Calculated properties

compound  symmetry  method  difference between the largest and the smallest expansion along the cell's axes, from 300 K to 800 K, in dynamics under a potential corrected by DFT [10⁻⁶/K]
VZrF6  Fm-3m, cubic  PET-OMat corrected by r²SCAN  0.0